Simulation summary

At the HSE06 on r2SCAN geometries level, an In atom (bonded to 5 O at 2.06 to 2.22 Å) in melt-quenched amorphous InGaZnO4 (quench rate 270 K/ps) (pristine structure from quench run 8) (remark: such values missed their lab check, which had only other elements; a learned potential made the glass) shows a quadrupole coupling constant C_Q of ¹¹⁵In of -228 MHz.